Computed values

Calculations on Pt(acac)2 on α-Al2O3(0001) bearing 15.3 nm⁻² bridging OH (molecularly adsorbed at 0.73 per nm²) with r2SCAN+rVV10 yield an O-H(surf)···O hydrogen bond length (shortest, H···O) of 2.21 Å and a maximum adsorption-induced Pt–O bond length change of 0.013 Å.
Calculations on vanadium incorporated on the Zn sublattice in ZnO (charge +2, spin 1/2, about Cs symmetry, nucleus: V with 4 O at 1.80 to 1.82 Å, part of the defect and with the most spin) with r2SCAN on HSE06 geometries yield a Voronoi atomic spin population ρ of 0.941 electrons.
Calculations on an adlayer of NH on Ru(10-11) (0.93 nm² cell) with optB88-vdW//rev-vdW-DF2 yield an average formation energy per adsorbate at a coverage of 1.1 nm⁻², relative to gas-phase NH3 and H2 of -0.95 eV, an average formation energy per adsorbate at a coverage of 4.3 nm⁻², relative to gas-phase NH3 and H2 of -0.86 eV, an average formation energy per adsorbate at a coverage of 7.6 nm⁻², relative to gas-phase NH3 and H2 of -0.72 eV, an average formation energy per adsorbate at a coverage of 9.7 nm⁻², relative to gas-phase NH3 and H2 of -0.56 eV, an average formation energy per adsorbate at a coverage of 10.8 nm⁻², relative to gas-phase NH3 and H2 of -0.45 eV and an average formation energy per adsorbate at a coverage of 11.9 nm⁻², relative to gas-phase NH3 and H2 of -0.27 eV.
With ωB97M-V//ωB97X-D3(BJ), we obtain for gaseous CoH(CO) (name: carbonylhydridocobalt) (remark: not checked against measurements; spin-contaminated) a vertical electron affinity of 0.74 eV.
Calculations on an In atom (with a share of the trapped electrons; neighbours O at 2.10, 2.14, 2.16 and 2.55 Å; nearest metal Ga at 2.70 Å; 3.01 Å from the defect) at interstitial H (charge -1; as a hydroxyl; nearest metals Zn at 2.4 Å, Zn at 2.4 Å, Ga at 2.7 Å, In at 3.0 Å and Zn at 3.4 Å) in low-density amorphous structure of InGaZnO4 at 5.24 grams per cubic centimetre with LAK ΔSCF on r2SCAN geometries (remark: not checked against measurements; a learned potential made the glass; metals trap two of the electrons, and in HSE06 such forms are almost never as stable as charge +1; includes a lasting rearrangement of the glass; without the cell's charged background, about 0.2 eV higher per unit of positive charge) yield a ΔBE(In 3d) relative to the In mean in the defect-free film of -0.84 eV.
With r2SCAN+rVV10, we obtain for Sr-Si co-doped wurtzite AlN with 8.33% Sr and 8.33% Si on the cation sites (fully relaxed, single Al40Sr4Si4N48 SQS) a mass density of 3.504 g/cm^3, an effective polar phonon frequency normal to the c axis of 614 cm^-1 and an effective polar phonon frequency for E ∥ c of 538 cm^-1.
With r2SCAN, we obtain for an O atom (of a hydroxyl; neighbours Ga at 1.98 Å (which has 5 O), In at 2.32 Å (5 O), In at 2.34 Å (5 O); H at 0.986 Å; 0.99 Å from the defect) at interstitial H (charge +1; as a hydroxyl; nearest metals Ga at 2.4 Å, In at 2.7 Å, In at 2.8 Å, Ga at 2.9 Å and Zn at 3.0 Å) in amorphous InGaZnO_x (In/Ga/Zn molar ratio 2/1/1) (remark: such values missed their lab check; a learned potential made the glass) a ¹⁷O quadrupolar coupling constant C_Q of -4.86 MHz and a quadrupolar asymmetry parameter η_Q of 0.58.
With TASK on r2SCAN geometries, we obtain for the shifted antiphase boundary on (110) in BAs in F-43m (repeated every 31 Å) (remark: not checked against measurements) a calculated band-gap shrinkage of 0.219 eV, a VBM shift relative to the perfect crystal of 0.119 eV and a conduction band offset relative to the perfect crystal (positive upward) of -0.101 eV.
With transition-state theory on r2SCAN+rVV10, we obtain for the reaction [C4H9O3P]H* + Hf(OtBu)4 → [C4H9O3P]Hf(OtBu)3* + tBuOH (Hf(OtBu)4 = tetrakis(tert-butoxo)hafnium) at a full inhibitor layer of butylphosphonic acid (bound by BuPO3H2 + OH* → PC4H10O3* + H2O; 3.4 per nm²) on amorphous SiO2 film surface with an areal OH density of 4.1/nm² (in-plane cell area 1.45 nm², pressure of the gas 10 Pa) (remark: not checked against measurements; crowded by its periodic images; from a constrained structure, not a true saddle; one patch of a glass that a learned potential made; the slab has a lower form; the top may be a constrained point on the way into the layer; with estimated vibrations) an Arrhenius activation energy E_a with the adsorbed state as initial state, T = 250 °C of 0.37 eV, a log10 A (s⁻¹), reaction from the adsorbed state, 250 °C of 8.7 and a log10 of the first-order rate constant for reaction of the adsorbed species, in s⁻¹, at 250 °C of 5.2.
Calculations on anatase TiO2:Ba,H (1 Ba replacing Ti, 2 interstitial H, 16-formula-unit cell) (lowest in energy of the arrangements tried, cell shape and volume relaxed, space group C2, parent anatase cell axes with a ≤ b) with LDA (remark: not checked against measurements; includes local shifts around the defects) yield a site-averaged Ti polar displacement δ_a of 0.022 Å, an average polar shift of Ti in the b direction of 0.022 Å, an average polar displacement of Ti along c of 0.000 Å and an ionic polarization P_ion (nominal charges) of 2.4 μC/cm².
Calculations on an F atom (in F2Si; bonded to Si; one of 2 alike) of reacted SiF2 (inserted into a surface Ge-Si bond) on (2×1)-reconstructed Si0.5Ge0.5(100) with each dimer atom capped by a single H (adsorbed at an areal density of 0.82/nm²) with r2SCAN ΔSCF on r2SCAN+rVV10 geometries (remark: not checked against measurements; one random arrangement of the alloy; other products may be lower) yield a F 1s core-electron binding energy shift (ΔCEBE) relative to F bound to Si in an isolated SiF2 molecule of -2.45 eV, an initial-state component of the F 1s binding energy shift with respect to F bound to Si in gaseous SiF2 of -0.35 eV and a core-hole screening part of the F 1s CLS relative to F bonded to Si in an isolated SiF2 molecule of -2.10 eV.
Calculations on rutile TiO2 with 1 Mg for Ti and 1 O vacancy in 8 formula units (lowest arrangement found, (101) film clamped to the lattice of SnO2, space group P1, the ideal rutile cell's axes, single domain at 0 K and fixed strain) with r2SCAN+rVV10 with PBEsol's Born charges and ε∞ (remark: this method missed its lab check; for one orientation of the dopants; the cell is polar, so this may be a frozen ferroelectric's response; undoped rutile TiO2 comes out much too soft) yield a ΔD/(ε_0 ΔE) normal to the film between E = ±1 MV/cm of 87.0, an out-of-plane induced polarization at 1 MV/cm (stiffer sense) of 6.55 μC/cm² and an energy density ∫E dP on charging to 1 MV/cm in the stiffer of the two out-of-plane directions of 3.10 J/cm³.
Calculations on the gas-phase reaction AlCl3(SMe2) → AlCl3 + Me2S with r2SCAN-D4//PBE0-D3(BJ) (remark: this method missed its lab check) yield a BDE at 298 K of 126.0 kJ/mol.
With rev-vdW-DF2, we obtain for the band of the C-H stretch of CH3 bonded to N (the lower in wavenumber of 2 such; 2 modes per cell) at the reacting site after the step N-H* + SiMe2(NMe2)2 → N-SiMe2(NMe2)* + HNMe2 on β-Si3N4(0001) with NH2 and NH coverages of 6.0 and 6.0 nm⁻² (cell area 1.5 nm²) (remark: such values missed their lab check in r2SCAN+rVV10; the product may have lower forms) an intensity-weighted ⟨ν̃_harm⟩ of 2842 cm^-1.
Calculations on Re on Mo's site beside a vacancy of Te in free-standing monolayer 2H-MoTe2 with r2SCAN+rVV10 (remark: such values missed their lab check) yield a (+1/0) level relative to the valence band maximum of 0.20 eV, a (+1/0) level's depth below the conduction band minimum of 0.97 eV, a Fermi-level position of the +1/0 charge-state transition, with the vacuum level as zero of -4.87 eV, a (0/−1) level relative to the valence band maximum of 1.00 eV, a (0/−1) level's depth below the conduction band minimum of 0.18 eV and a Fermi-level position of the 0/-1 charge-state transition, with the vacuum level as zero of -4.08 eV.
With r2SCAN with half a core hole, we obtain for an O atom (neighbours Ga at 1.83 Å (which has 4 O), Ga at 1.86 Å (5 O), Zn at 2.11 Å (5 O); 3.39 Å from the defect) at an O vacancy (charge 0; the missing O was bonded to 2 In and 2 Zn; nearest metals In at 2.0 Å, In at 2.2 Å, Zn at 2.6 Å, Zn at 3.1 Å and In at 3.7 Å) in amorphous InGaZnO_x (In/Ga/Zn molar ratio 2/1/2) (remark: such values missed their lab check; a learned potential made the glass; it may ionize in a larger cell) an E_onset(with defect) − E_onset(without defect) for the same atom's O K-edge absorption of 0.42 eV and an O K-edge XAS centroid shift vs. the same atom in the defect-free structure of 0.21 eV.
Calculations on HCHO adsorbed on Ru/Si-terminated CsCl-type RuSi(110) with rev-vdW-DF2 yield a shortest C–Ru bond length between adsorbate and surface of 2.20 Å, a shortest C–Si bond length between adsorbate and surface of 2.42 Å, a shortest O–Si bond length between adsorbate and surface of 1.69 Å, a d_C–H of the adsorbed species of 1.10 Å and a d_C–O of the adsorbed species of 1.44 Å.
With r2SCAN on PBEsol geometries, we obtain for Si randomly substituted for Mo in Mo3Si in #223 (Mo-site fraction 16%, overall site fraction 12.0/100) an approximate Si share of the projected DOS at the Fermi level of 5 % and an approximate Mo share of the projected DOS at the Fermi level of 95 %.
With RPBE, we obtain for GaAs in #216 (stretched along [100] with all other stress components relaxed to a constant 8 GPa hydrostatic pressure, stress and strain in excess of their hydrostatic values) a σ_true at 1% tensile strain of 0.80 GPa, a σ_true at 2.5% tensile strain of 2.07 GPa, a σ_true at 5% tensile strain of 4.29 GPa, a σ_true at 7.5% tensile strain of 6.67 GPa, a σ_true at 10% tensile strain of 9.07 GPa and a σ_true at 12.5% tensile strain of 11.5 GPa.
Calculations on a Si atom (bonded to 2 H and 2 I) of intact adsorbed SiH2I2 on clean Si(100)-p(2×2) with buckled dimers (adsorbed at an areal density of 0.85/nm²) with r2SCAN ΔSCF on r2SCAN+rVV10 geometries (remark: its lab check passed, but had no case like this; at best metastable, as a reacted form is lower) yield a Si 2p3/2 initial-state shift vs. the substrate line of 2.00 eV.
Calculations on the elementary step TiI4* + AlCl3* → AlCl3I* + TiI3* on the Al-terminated (110) surface of γ-TiAl with rev-vdW-DF2 (remark: this method missed its lab check; an adsorbed state has a lower form, perhaps behind a barrier; DFT didn't follow the whole path) yield an activation energy E_a (reference: reactants adsorbed separately) of 0.09 eV.
With LDA, we obtain for polar o-ZrO2 co-doped with cation-site Gd (3.12%) and anion-site F (1.56%) (fully relaxed, one Zr31GdO63F SQS, uniform switching through the tetragonal P4_2/nmc structure) (remark: the same calculation in r2SCAN+rVV10 missed its lab check; real films switch at far lower fields) a forward intrinsic coercive field (maximum-slope estimate from the switching path) of 10.0 MV/cm and an intrinsic coercive field from the maximum slope of the switching path, backward of 10.2 MV/cm.
Calculations on an isolated pair of neutral S and Ta atoms (lowest electronic state found, relative to the separate atoms) with scalar-relativistic PBE0 (remark: not checked against measurements) yield a pair interaction energy at an interatomic distance of 0.6 Å of 876.3 eV, a pair interaction energy at an interatomic distance of 0.7 Å of 515.8 eV and a pair interaction energy at an interatomic distance of 0.8 Å of 317.5 eV.
Calculations on the reactant complex of the gas-phase oxidative addition Rh(acac) + SiH2Cl2 → Rh(SiH2Cl)(acac)Cl (triplet; acac: acetylacetonate) with PW6B95-D3(BJ)//ωB97X-D3(BJ) (remark: not checked against measurements; a ground state's spin is unsure) yield a H − H(separated reactants) at 298 K of -120.3 kJ/mol.
Calculations on gaseous Nb(O)H3 (name: trihydridooxoniobium) with ωB97M-V without VV10//ωB97X-D3(BJ) yield a total dipole moment of 2.30 D.
With rev-vdW-DF2, we obtain for an individual Cu adatom on the bare Ta-terminated (0001) face of θ-phase TaN a nearest Ta neighbor distance at the minimum-energy binding site of 2.61 Å, an adatom height at the lowest-energy site, relative to the outermost atom of the clean surface of 1.96 Å, a Bader charge at the most stable site of -0.38 e and an abs(μ_spin) on the adatom (Hirshfeld, lowest site) of 0.00 Bohr magnetons.
Calculations on an isolated slab with 2 metal-atom layers built from bulk Fm-3m HfO2 in the (100) orientation (pristine surface, fixed symmetry) with one-shot HSE06 on r2SCAN+rVV10 orbitals and geometries (remark: this method missed its lab check; keeps its phase only while its symmetry is held; the k-mesh can miss a band edge) yield an ionization energy from the bulk VBM averaged over both surfaces of 9.36 eV.
Calculations on N at a subsurface interstitial site of Si-terminated IrSi(011) (axes b < a < c, 1.3 N atoms/nm², most stable site 2.15 to 4.3 Å deep) with rev-vdW-DF2 (remark: a whole plane shifted sideways, so it may depend on the slab's size) yield a N z-coordinate relative to the top atoms of the clean slab (positive towards vacuum) of -4.49 Å, a shortest N–Si distance of 1.72 Å, a shortest N–Ir distance of 2.04 Å and a Bader charge on N of -1.27 e.
With r2SCAN, we obtain for monoclinic (P21/c) HfO2 with Gd on 6.25% of the cation sites and compensating vacancies on 1.56% of the O sites (clamped to the polar phase's (111) plane at 0% biaxial strain, in its own lowest orientation, one quasi-random Hf30Gd2O63 cell) (remark: not checked against measurements; the monoclinic phase is strongly distorted) a mean strain-clamped static permittivity, electronic plus ionic of 25.0, an ε_zz(0) at fixed strain, z along the film normal, long axis ≈55° and twofold axis ≈55° from z, z within its acute angle of 22.6, a tr(ε_∞)/3 of 4.49, a smallest principal component of the clamped static dielectric tensor of 16.2, an intermediate principal value of the clamped static dielectric tensor of 23.1 and a largest eigenvalue of the static dielectric tensor at fixed strain of 35.6.
Calculations on *CH2C(CH2)N → *CH2C(CH)N + *H on TaSi2(10-12) (Si-terminated) with harmonic transition-state theory on optB88-vdW//rev-vdW-DF2 (remark: the same calculation in rev-vdW-DF2 missed its lab check on barriers; the surface itself rearranges) yield a log10 k_f(200 °C) in s⁻¹ of 4.8, a log10 k_f(300 °C) in s⁻¹ of 6.3, a log10 k_f(400 °C) in s⁻¹ of 7.3 and a log10 of the backward rate constant in site⁻¹ s⁻¹ at 300 °C and unit coverages of 7.2.
With r2SCAN+rVV10, we obtain for polar orthorhombic (Pca21) HfO2 with Zn on 9.38% of the cation sites and compensating vacancies on 4.69% of the O sites (fully relaxed, one Hf29Zn3O61 SQS, uniform switching through the tetragonal P4_2/nmc structure) (remark: not checked against measurements; the tetragonal structure is distorted; the reversed state isn't stable) an energy barrier to the tetragonal phase of 20.8 meV per formula unit.
With r2SCAN+rVV10, we obtain for individual Pt atom on free-standing graphene with a pore-6 defect (six atoms of one ring removed), its 6 edge atoms each decorated with a single H (remark: this method missed its lab check) a maximum binding energy over all sites, relative to the free atom (positive = bound) of 2.26 eV, a transition-state energy relative to the isolated atom, for passage through the sheet of -1.27 eV, a most favorable site energy measured from bulk platinum of 3.85 eV, a saddle-point energy for Pt permeation through the sheet, relative to bulk Pt of 4.84 eV, an energy at the global minimum site vs. adatom on the pristine sheet of -0.51 eV and a transition-state energy for passing through the sheet, relative to an adatom on the pristine sheet of 0.48 eV.